Simulation summary

Crystal & Symmetry & Case & Method & Remark & Result \\
\hline
*SiH$_{2}$F → *SiH$_{2}$ + *F over Mo(110) & - & - & rev-vdW-DF2 & this method missed its lab check & activation barrier relative to the adsorbed reactant 0.77 eV \\
amorphous indium gallium oxide with an atomic In:Ga ratio of 1:5 & - & H atom (neighbours Ga at 1.62 Å (which has 4 O); nearest O at 2.63 and 2.84 Å) at an O vacancy holding one H (charge +1; as H on metal; the missing O was bonded to 1 In and 2 Ga; nearest metals Ga at 1.8 Å, In at 2.2 Å, Ga at 2.3 Å, Ga at 3.4 Å and Ga at 3.7 Å) & HSE06 on r2SCAN geometries & such values missed their lab check, which had only other elements; a learned potential made the glass & nuclear quadrupole coupling constant C_Q of ²H 0.064 MHz; quadrupolar asymmetry parameter η$_{Q}$ 0.14 \\
amorphous indium gallium oxide with an atomic In:Ga ratio of 1:2 & - & O atom (bonded to 2 In and 1 Ga; 3.65 Å from the defect) at interstitial H (charge -1; as a hydroxyl; nearest metals Ga at 2.5 Å, In at 2.6 Å, Ga at 2.7 Å, In at 2.7 Å and In at 3.5 Å) & r²SCAN & not checked against measurements; a learned potential made the glass; metals trap two of the electrons, and in HSE06 such forms are almost never as stable as charge +1; includes a lasting rearrangement of the glass; without the cell's charged background, about 0.2 eV higher per unit of positive charge; with the core hole its sign may differ & ΔE$_{B}$(O 1s, initial state) with respect to the pristine-film O average -0.45 eV; O 1s binding energy shift in the initial-state approximation, relative to the same atom without the defect -0.01 eV \\
wet-etch step in which H$_{2}$SO$_{4}$ in water breaks the Ge-O bond of the GeO$_{2}$ cluster model Ge(OH)$_{3}$-OGe(OH)$_{3}$ & - & 3 additional explicit water molecules, 1 M preassociated etchant, associative pathway & LC-ωPBE-D3(BJ)/SMD//B3LYP-D4 & this method missed its lab check & ΔG of the reactant complex vs. separated reactants (25 °C) 8.8 kJ/mol; first transition-state free energy with respect to infinitely separated reactants (germanium–oxygen bond formation and hydrogen transfer, 25 °C) 27.8 kJ/mol; relative Gibbs energy of intermediate 1 (adduct, 25 °C, separated reactants = 0) 10.3 kJ/mol; second-intermediate free energy referenced to the free reactants (adduct, 25 °C) 35.7 kJ/mol; Int3 adduct free energy vs. free reactants (25 °C) 39.5 kJ/mol; relative free energy of the product complex (PC) at 25 °C, with the sum of the isolated reactants set to zero 21.1 kJ/mol \\
an isolated pair of neutral As and Ba atoms & - & lowest electronic state found & scalar-relativistic r2SCAN & - & energy spacing of the two most stable electronic configurations identified at an interatomic distance of 0.3 Å 0.82 eV; energy spacing of the two most stable electronic configurations identified at an interatomic distance of 0.4 Å 0.45 eV; energy spacing of the two most stable electronic configurations identified at an interatomic distance of 0.6 Å 0.95 eV; energy spacing of the two most stable electronic configurations identified at an interatomic distance of 0.7 Å 0.05 eV; energy spacing of the two most stable electronic configurations identified at an interatomic distance of 1.1 Å 0.86 eV; energy spacing of the two most stable electronic configurations identified at an interatomic distance of 1.2 Å 0.45 eV \\
bulk La2O3 & P-3m1 & etch reaction 1/2 La2O3(s) + 3 CH3OH(g) → La(OCH3)3(g) + 1.5 H2O(g) & ωB97M-V//r2SCAN+rVV10 & only r2SCAN+rVV10 has a lab check's verdict & overall reaction energy, normalized per atom removed 2.49 eV \\
the reaction CH2CH(C)O* → CHCH(C)O* + H* on Rh(211) & - & - & rev-vdW-DF2 & not checked against measurements & reaction energy at infinite separation of the adsorbed species 0.21 eV \\
the reaction SiFI2* → SiI2* + F* on Si-terminated tetragonal MoSi2(112) & - & - & RPBE//rev-vdW-DF2 & not checked against measurements; a pose with a barely broken bond is lower & reaction energy at infinite separation of the adsorbed species -0.35 eV \\
gas-phase dissociative electron attachment e⁻ + Ru(cod)(CO)2 → Ru(CO)2⁻ + cod & - & cod: 1,5-cyclooctadiene & B2GP-PLYP-D3(BJ)//ωB97X-D3(BJ) & not checked against measurements & thermochemical onset at 0 K 1.61 eV \\
an O vacancy holding one H in amorphous In-Ga-Zn oxide (In:Ga:Zn = 4:1:1) & - & - & HISS & a learned potential made the glass; not checked against measurements & SD over sites of the vacancy-filling reaction energy per H atom, H$_{2}$ gas as source, charge 0 before and +1 after filling, E$_{F}$ = E$_{CBM}$ 0.22 eV; SD over sites of the vacancy-filling reaction energy per H atom, H$_{2}$ gas as source, charge +2 before and +1 after filling, E$_{F}$ = E$_{CBM}$ 0.51 eV \\
monoclinic ZrHfO$_{4}$ & Pc & vacancy–vacancy defect pair (V$_{\mathrm{Hf}}$–V$_{\mathrm{O}}$), polar orthorhombic phase, Hf and Zr in alternate (001) planes, charge -2, on the O site with 2 Hf at 2.04 to 2.13 Å and 1 Zr at 2.17 Å, atom: Zr with 6 O at 2.00 to 2.19 Å, 2.3 Å from the defect & HSE06 ΔSCF on r2SCAN geometries & such values missed their lab check, which had only other elements & Zr 3d core-level binding energy shift from the defect-free crystal -0.12 eV \\
clean Co(0001) surface & - & bis(ethylcyclopentadienyl)ruthenium adsorbed on a full inhibitor layer of butanethiol (bound by BuSH → C4H9S* + ½ H2; 6.1 per nm²), less one molecule per cell,, 1.47 nm² supercell & transition-state theory on optB88-vdW//r2SCAN+rVV10 & not checked against measurements; with estimated vibrations & log10(k$_{des}$/s⁻¹) for molecular desorption at 150 °C 10.6; log10(k$_{des}$/s⁻¹) for molecular desorption at 250 °C 12.1; log10(k$_{des}$/s⁻¹) for molecular desorption at 350 °C 13.1 \\
amorphous InGaZnO4 of low density (5.53 g/cm³) & - & Ga atom (neighbours O at 1.82, 1.84 and 1.87 Å; H at 1.62 Å; nearest metal Ga at 3.06 Å; 1.62 Å from the defect) at an O vacancy holding two H (charge +2; as one H on metal and a hydroxyl; the missing O was bonded to 3 In and 1 Ga; nearest metals Ga at 1.9 Å, In at 2.3 Å, In at 2.4 Å, In at 2.6 Å and In at 3.5 Å) & r²SCAN & not checked against measurements; a learned potential made the glass; includes a lasting rearrangement of the glass; without the cell's charged background, about 0.2 eV higher per unit of positive charge; with the core hole its sign may differ & ΔE$_{B}$(Ga 1s, initial state) with respect to the pristine-film Ga average 0.49 eV; Ga 1s binding energy shift in the initial-state approximation, relative to the same atom without the defect 0.74 eV \\
gas-phase reaction Hf(NEtMe)4 + HF → HfF(NEtMe)3 + HNEtMe & - & - & transition-state theory on ωB97M(2)//PBE0-D3(BJ) & not checked against measurements; the reactants first form a complex; a lower saddle may have been missed; the barrier from the reactants' complex may be much higher & log10(k′/s⁻¹), with k′ the pseudo-first-order rate constant at 100 Pa co-reactant and 200 °C 6.9; log10(k′/s⁻¹), with k′ the pseudo-first-order rate constant at 100 Pa co-reactant and 300 °C 6.1; log10(k′/s⁻¹), with k′ the pseudo-first-order rate constant at 100 Pa co-reactant and 400 °C 5.5 \\
amorphous In-Zn oxide (In:Zn = 1:3) & - & Zn atom (with a share of the trapped electrons; neighbours O at 1.92 and 1.94 Å; nearest metal Zn at 2.39 Å; 1.74 Å from the defect) at an O vacancy holding one H (charge -1; as H on metal; the missing O was bonded to 1 In and 3 Zn; nearest metals Zn at 1.5 Å, Zn at 1.7 Å, Zn at 1.8 Å, Zn at 2.6 Å and Zn at 2.9 Å) & r²SCAN & such values missed their lab check; a learned potential made the glass; metals trap two of the electrons, and in HSE06 such forms are almost never as stable as charge +1 & ⁶⁷Zn C_Q 44.2 MHz; quadrupolar asymmetry parameter η$_{Q}$ 0.23 \\
cubic AlAs & F$\bar{4}$3m & intrinsic stacking fault (ISF) on (111), biaxially stretched by 2% in the plane & PBEsol on r2SCAN geometries & not checked against measurements & fault energy per unit area 27.9 mJ/m² \\
fluorinated α-Al2O3(0001), with 10.2 F per nm² & - & reaction Al* + 3 F* + NH3(g) → Al vacancy + AlF3(NH3)(g) at a top Al atom (originally bonded to 3 F and 3 O), in a rebuilt form of the surface, 1.37 nm² cell & rev-vdW-DF2//r2SCAN+rVV10 & not checked against measurements; the starting site has a lower form; the surface has many rebuilt forms, and lower ones may exist & overall reaction energy, normalized per atom removed 2.32 eV \\
gas-phase reaction Zr(OMe)4 → Zr(OMe)3 + OMe & - & - & ωB97M(2)//PBE0-D3(BJ) & not checked against measurements & bond dissociation enthalpy at 298 K 467.3 kJ/mol \\
bixbyite In2O3 & Ia-3 & vacancy of In next to a vacancy of O, charge 0, spin 1/2, on the In site with 6 O at a mean 2.19 Å, about C1 symmetry, nucleus: In with 6 O at 2.13 to 2.24 Å, 4.74 Å from the atom with the most spin & PBEsol on HSE06 geometries & this charge is never the stable one; the isotropic part lacks core polarization & ¹¹⁵In isotropic hyperfine constant -46.9 MHz; axial hyperfine parameter b for indium-115 (with A∥ = a + 2b) 2.96 MHz \\
Cl at the Ir(111)/3C-SiC(111) coincidence interface with Si-terminated SiC & - & 0.77 nm² of interface per solute atom, surface cell ratio 4:3, relative rotation 30°, residual SiC strain 1.9% / 1.9% & RPBE & the same calculation in r2SCAN missed its lab check; an idealized interface, with no sites tried inside the SiC; the conductor would break within itself first; includes a transfer of charge that parted faces wouldn't have & Rice-Wang strengthening energy per solute atom (positive = strengthening, negative = embrittling), solute remaining on the SiC surface -5.76 eV \\
2-atom Cu cluster on the bare GaAs(110) surface & - & adsorption only, no surface reaction & HSE06+D3(BJ)//r2SCAN+rVV10 & the same calculation in r2SCAN+rVV10 missed its lab check; an atom lies within the surface & energy of the heaped or upright form less the flat-lying form 1.03 eV \\
SiH$_{2}$I$_{2}$ adsorption on Si(100)-2×1 with a single F on each atom of every dimer & - & adsorbed without dissociation, 0.85/nm² & ωB97M-V//r2SCAN+rVV10 & not checked against measurements; at best metastable, as a reacted form is lower in r2SCAN+rVV10 & adsorption energy (negative if bound) -0.44 eV \\
the gas-phase ion-pair formation e⁻ + Ta(NtBu)(NEt2) → Ta(NEt2)⁻ + NtBu⁺ (rearranged) + e⁻ & - & - & B2GP-PLYP-D3(BJ)//ωB97X-D3(BJ) & not checked against measurements & thermochemical onset at 0 K 12.24 eV \\
gaseous InMe2(SiH3)⁻ & - & doublet, anion of: dimethyl(silyl)indium & ωB97X-D3(BJ) & - & distance between the central In atom and a coordinating C atom 2.220 Å; In–Si distance 2.603 Å; angle C-In-C 108 deg; θ(C–In–Si) 110 deg \\
Pt(111) with 3.7 Cl per nm² on its terrace & - & etch step *PtCl3 + *Cl → PtCl4(g) (the Pt is an adatom, and takes Cl from the terrace), 1.07 nm² cell & RPBE//r2SCAN+rVV10 & not checked against measurements; its electronic state is in doubt; the open-shell product is less sure & energy of reaction with the products at infinite separation 2.19 eV; E$_{des}$ of the gaseous product 1.89 eV; desorption energy of the gaseous product relative to its most stable adsorbed state found 1.98 eV \\
reaction MoBr2(CO)2(g) + e⁻ → MoBr(CO)2⁺(g) + Br(g) + 2e⁻ & - & - & r2SCAN-D4//ωB97X-D3(BJ) & not checked against measurements; a ground state's spin is unsure & thermochemical onset at 0 K 11.48 eV \\
the gas-phase dissociation MgH(NHMe) → Mg(NHMe) + H & - & - & PBE0-D3(BJ)//ωB97X-D3(BJ) & not checked against measurements & D_0 2.78 eV \\
amorphous Ga$_{2}$O$_{3}$ & - & Ga atom (bonded to 4 O and 1 H; to 5 O without the defect; 1.77 Å from the defect) at an O vacancy holding one H (charge +1; as H on metal; the missing O was bonded to 3 Ga; nearest metals Ga at 1.8 Å, Ga at 1.9 Å, Ga at 2.4 Å, Ga at 3.3 Å and Ga at 3.6 Å) & LAK on r2SCAN geometries & such values missed their lab check; a learned potential made the glass & ⁷¹Ga quadrupole coupling constant (C_Q) 9.8 MHz \\
gas-phase dissociative ionization e⁻ + Rh(EtCp)(C2H4)2 → Rh(C2H4)2⁺ + EtCp + 2 e⁻ & - & - & r2SCAN-D4//ωB97X-D3(BJ) & not checked against measurements; a ground state's spin is unsure & thermochemical onset at 0 K 10.23 eV \\
gas-phase dipolar dissociation e⁻ + W(CO)$_{3}$ → W(CO)$_{2}$⁻ + CO⁺ + e⁻ & - & - & B2GP-PLYP-D3(BJ)//ωB97X-D3(BJ) & not checked against measurements & thermochemical onset at 0 K 15.42 eV \\
Ge(100)(2×1)-Cl, one Cl atop each dimer atom & - & etch step (*Ge)GeCl3 + H(g) → *Ge• + GeHCl3(g) (H• breaking the last Ge-Ge back bond; once the site has reacted with 2 Cl2), 1.28 nm² surface cell & transition-state theory on RPBE//r2SCAN+rVV10 & r2SCAN+rVV10 missed its lab check on barriers; includes the strain of a crowded layer; semilocal DFT tends to lower or remove radicals' barriers & log10 of the reaction rate per free site (s⁻¹) from the gas at 1 Torr and 25 °C -2.3; log10 of the reaction rate per free site (s⁻¹) from the gas at 1 Torr and 250 °C 0.9; log10 of the reaction rate per free site (s⁻¹) from the gas at 1 Torr and 600 °C 2.6 \\
orthorhombic Ta$_{3}$Br$_{7}$ & Cmce & - & r2SCAN+rVV10//rev-vdW-DF2 & on a k-mesh that can miss the band edges & theoretical bandgap energy 1.3 eV \\